Crystal  Space group  System  Method  Remark  Result
Pt/Cu(100) (single adatom, 1.5% biaxial compression)  -  -  transition-state theory on RPBE with r2SCAN+rVV10's prefactor  not checked against measurements; the prefactor is assumed, and may be tenfold off  exchange rate per path with a surface atom at 25 °C 0.0093 s⁻¹; exchange rate per path with a surface atom at 100 °C 7.4 s⁻¹; exchange rate per path with a surface atom at 250 °C 15000 s⁻¹; exchange rate per path with a surface atom at 400 °C 1e+06 s⁻¹
amorphous In-Ga oxide (In:Ga = 1:2)  -  Ga atom (bonded to 4 O; 3.63 Å from the defect) at an O vacancy holding one H (charge -1; as H on metal; the missing O was bonded to 2 In and 1 Ga; nearest metals In at 1.9 Å, In at 1.9 Å, Ga at 1.9 Å, In at 3.3 Å and Ga at 3.5 Å)  LAK on r2SCAN geometries  such values missed their lab check; a learned potential made the glass; metals trap two of the electrons, and in HSE06 such forms are almost never as stable as charge +1; the sign means little, as η is near 1  ⁷¹Ga quadrupolar coupling constant C_Q -8.0 MHz
amorphous In-Ga-O with In:Ga = 1:5  -  O atom (bonded to 1 In and 2 Ga; 2.87 Å from the defect) at an O vacancy (charge +2; the missing O was bonded to 1 In and 2 Ga; nearest metals Ga at 2.1 Å, In at 2.3 Å, Ga at 3.1 Å, Ga at 3.5 Å and In at 3.6 Å)  r²SCAN  not checked against measurements; a learned potential made the glass; without the cell's charged background, about 0.2 eV higher per unit of positive charge; with the core hole its sign may differ  O 1s BE shift (initial state only) vs. mean O BE of the defect-free film 0.03 eV; initial-state O 1s core-level binding energy shift relative to the same atom in the defect-free structure 0.37 eV
single nitrogen vacancy near the interface of fully strained Al0.25Ga0.75N on (0001)-oriented GaN  -  6.2 Å into the GaN from interface 2, the N face, (000-1), of GaN against Al0.25Ga0.75N, total charge +2, reaction: H in the N vacancy → the vacancy + H on a nearby anion  r2SCAN + transition-state theory with a kT/h prefactor  one path at one site in one model; not checked against measurements  log10 of the ZPE-corrected forward rate constant in s⁻¹ at 125 °C -16.3; log10 of the ZPE-corrected forward rate constant in s⁻¹ at 400 °C -4.1
quartz-type GeO2  -  complex of a F atom occupying an O lattice site and an Y atom occupying a Ge lattice site (F_O–Y_Ge), charge -1, spin 1/2, about C1 symmetry, nucleus: O with 2 Ge at 1.74 to 1.77 Å, 3.41 Å from the atom with the most spin  HSE06  this charge is never the stable one  atomic p spin population ρp (PAW sphere) 0.003 electrons
AlSb  F-43m  C on Sb's site at the Al core of the 30° Shockley partial, Burgers vector 1/6⟨112⟩, line along ⟨110⟩, glide plane (111), core structure: glide set, with its core atoms paired along the line, one defect per 17.5 Å of line  HSE06 on r2SCAN geometries  the same calculation in r2SCAN missed its lab check in Si; includes the potential of a charged line, which depends on the cell  dislocation binding energy of the defect with charge -1, positive if attractive 0.32 eV
slab of hexagonal wurtzite ZnO(0001) in contact on both sides with the (0001) surface of short-circuited hafnium electrodes  -  8 cation planes thick, hcp Hf strained to fit the film, single domain, planes counted from the interface that the polarization points away from  r2SCAN+rVV10  not checked against measurements; an interface reacted  cation ⟨q_Bader⟩ in cation layer 1 0.30 e; cation ⟨q_Bader⟩ in cation layer 2 1.26 e; cation ⟨q_Bader⟩ in cation layer 3 1.27 e; cation ⟨q_Bader⟩ in cation layer 4 1.27 e; cation ⟨q_Bader⟩ in cation layer 5 1.27 e; cation ⟨q_Bader⟩ in cation layer 6 1.27 e
α-cristobalite SiO2(101) with 4.9 single silanols per nm²  -  band of the O-H stretch of weakly hydrogen-bonded OH bonded to Si (2 modes per cell) at the reacting site after the step O-H* + HfCl4 → O-HfCl3* + HCl, 1.6 nm² cell  r2SCAN+rVV10  such values missed their lab check in r2SCAN+rVV10; the product may have lower forms; rough for a hydrogen-bonded group  Morse estimate of the anharmonic vibrational wave number 3589 cm⁻¹
4H-SiC(0001), with one OH on each top Si atom  -  band of the bend of OH bonded to Hf and Si (2 modes per cell) at the reacting site after the step O-H* + HfCl4 → O-HfCl3* + HCl, 1.0 nm² cell  r2SCAN+rVV10  not checked against measurements; an idealized termination; the product may have lower forms  surface-normal component of the infrared intensity per cell 170 km/mol
chd adsorbed on Mo(110) precovered with 1.7 PhEt per nm²  -  1.75 nm² cell, PhEt: ethylbenzene, chd: 1,3-cyclohexadiene  optB88-vdW//rev-vdW-DF2  the same calculation in rev-vdW-DF2 missed its lab check on clean surfaces; the search may have missed a lower arrangement of the layer  E_ads (negative if bound) -2.12 eV
aqueous cleavage of the Si-O bond of Si(CH=CH2)(CH3)2-OSiH3 (a cluster model of a silylated oxide or low-k film) by HF  -  3 additional explicit water molecules, 1 M etchant, associative mechanism  PBE0-D3(BJ)/SMD//B3LYP-D4  this method missed its lab check  free energy of the pre-reaction complex with respect to the isolated reactants at 25 °C 23.1 kJ mol⁻¹; relative Gibbs free energy of TS1 (Si-F bond forming and 2 H transfers, 25 °C, separated reactants set to zero) 103.8 kJ mol⁻¹; ΔGIM relative to the sum of the isolated reactants (adduct intermediate, T = 25 °C) 101.4 kJ mol⁻¹; Gibbs free energy change from the separated reactants to the product complex at 25 °C 17.0 kJ mol⁻¹
Al(CH3CH(CH2)CH3)2(Me-amd) adsorbed on Al-terminated Ni2Al3(10-11)  -  Me-amd: N,N'-dimethylacetamidinate  optB88-vdW//rev-vdW-DF2  the same calculation in rev-vdW-DF2 missed its lab check  E_ads (negative if bound) -2.55 eV; formation energy taking Al(s), CH4(g), NH3(g) and H2(g) as the reference states 5.55 eV
Al(acac)I2 adsorbed on Al/Cu-terminated η2-CuAl(001) (axes b < c < a)  -  acac: acetylacetonate  r2SCAN+rVV10//rev-vdW-DF2  the same calculation in rev-vdW-DF2 missed its lab check; some starts fell apart, so it may be short-lived  E_ads (negative if bound) -2.51 eV; formation energy E_f with respect to solid aluminum and gaseous CH4, H2O, HI and H2 -0.65 eV
HNMe2 adsorbed on chlorinated α-Al2O3(0001), with 5.1 terminal Cl and 5.1 bridging OH per nm²  -  coverage 0.73 per nm², intact  r2SCAN+rVV10  not checked against measurements; distant slab atoms move, so it may depend on the cell's size; at best metastable, as a reacted form is lower in r2SCAN+rVV10  adsorption energy E_ads (negative = exothermic) -1.10 eV
Cu2O(111) (clean surface)  -  O atom (bonded to H and C) of intact adsorbed HCOOH, surface concentration Γ = 0.81 nm⁻²  r2SCAN ΔSCF on r2SCAN+rVV10 geometries  its lab check passed, but had no case like this; another termination may be more stable; the surface is metastable, as it has a lower form; partly dissociated, with a bond stretched by over 18%; includes a rearrangement of the slab  ΔBE_initial(O 1s) vs. substrate peak 0.20 eV
MFM capacitor at V = 0 (film: Pca21 ZrO2 (001), both electrodes: IrO2 (100) with O termination)  -  8 cation planes thick, rutile IrO2 strained to fit the film, single domain, polarization counted from cubic fluorite, polarized from bottom to top, with one O moved from the film's outermost layer into the electrode at the top interface, one per 80 Å², neutral cell  r2SCAN+rVV10  not checked against measurements; an electrode reconstructed; the film didn't stay uniform, so its phase and any polarization are only the starting ones  relaxed d_min(vac–Zr) 2.00 Å; relaxed d_min(vac–O) 2.03 Å; relaxed d_min(vac–Ir) 1.56 Å; distance from the moved O to the nearest O (after relaxation) 1.36 Å; relaxed d_min(O–Ir) for the moved O 1.84 Å
As1 Ga1  -  complex of a Be atom occupying a Ga lattice site and a Se atom occupying an As lattice site (Be_Ga–Se_As), charge 0, atom: Se with 1 Be at 2.39 Å and 3 Ga at 2.55 Å, part of the defect  HSE06 ΔSCF on r2SCAN geometries  such values missed their lab check, which had only other elements; one k-point can split like atoms by about 0.3 eV  Se 3d core-level shift with respect to Se_As in the +1 charge state -0.33 eV
amorphous HfO2 with 6.7 OH per nm²  -  surface O atom (bonded to H and Hf, and to Ta of the adsorbate; donating an H bond to O; 0.1 Å below the adsorbate-free surface's top heavy atom) beside intact adsorbed Ta(NMe2)5, coverage 0.84 per nm²  r2SCAN+rVV10  one small patch, and a learned potential made the glass; a bond of the surface opens  bond distance R(O–H) 1.02 Å; bond distance R(O–Hf) 2.09 Å; interatomic distance of the O-Ta bond (substrate to adsorbate) 2.05 Å; hydrogen-bond distance from the donated H to the O acceptor 1.48 Å
Ge  -  substitutional Co (Co_Ge), at the measured lattice, charge -2, spin 3/2, about Td symmetry, nucleus: Ge with 4 Ge at 2.44 to 2.45 Å, 6.18 Å from the atom with the most spin, mean of 12 alike  r2SCAN on HSE06 geometries  -  site spin magnetisation (Voronoi-cell integration) 0.015 electrons
O-modified TiN(100) (8.4 O nm⁻² added to the bare surface)  -  recoil ejection of TiO4 from the surface, kick along the outward normal to the entire TiO4 group with the ligands it shares with neighbours, 1 Ti–N and 4 O–Ti surface bonds, Ti 0.25 Å beneath the top atom, cell area 0.71 nm², 0 K  r2SCAN molecular dynamics  not checked against measurements  estimated residual outward kinetic energy of TiO4 after escape, for a recoil energy of 29.64 eV 0.47 eV; estimated residual outward kinetic energy of TiO4 after escape, for a recoil energy of 31.27 eV 2.87 eV
reaction SiH2Cl2* → SiH2Cl* + Cl* on Si-terminated PtSi(011) (axes b < a < c) precovered with 6.3 Cl per nm²  -  A = 1.58 nm²  optB88-vdW//rev-vdW-DF2  the same calculation in rev-vdW-DF2 missed its lab check on clean surfaces' barriers; the surface itself rearranges; the barrier may be too high, as the path starts above the reactants' lowest state; the layer rearranges into a higher form than its reference, and a lower one may exist  barrier height from the adsorbed reactant to the transition state 2.34 eV
β-Ga2O3 (010) surface without adsorbates  -  intact adsorbed Hf(NMe2)4, surface concentration Γ = 0.73 nm⁻²  r2SCAN on r2SCAN+rVV10 geometries  the surface is metastable, as it has a lower form; partly dissociated, with a bond stretched by over 18%; a bond of the surface opens  vacuum-level shift upon adsorption (vs. the adsorbate-free surface) -1.45 eV
Ni(CO)4* ⟶ Ni(CO)3* + CO* on Al/Ni-terminated NiAl(110) with a CH3CH(CH2)CH3 areal density of 2.1 per nm²  -  A = 0.94 nm²  r2SCAN+rVV10//rev-vdW-DF2  the same calculation in rev-vdW-DF2 missed its lab check on clean surfaces' barriers; no saddle, as the path falls straight to the products; the top lies below the separated reactants or products  maximum energy along the proposed reaction path, relative to the gas-phase reactant -2.23 eV
hafnon (HfSiO4)  -  interstitial Fe atom (Fe_i)  r2SCAN with HSE06 band edges  a lower state may be missing  ZPL energy for electron capture by the +2 charge state 3.70 eV; E_rel (e⁻ capture at q = +2) 1.06 eV; mean phonon energy of the q → q − 1 electron-capture transition with q = +2 69 meV; HR factor S, lower limit (e⁻ capture, charge state +2) 15.4; classical nonradiative multiphonon (NMP) barrier for electron capture in charge state +2 1.65 eV; emission linewidth at 300 K for electron capture by the +2 charge state 0.68 eV